Calculated properties

With DFT (r2SCAN), we obtain for Cu₂PdY₃ [Cmmm] a mean Y Bader volume of 16.3 Å³, a mean Pd Bader volume of 28.1 Å³ and a mean Cu Bader volume of 24.5 Å³.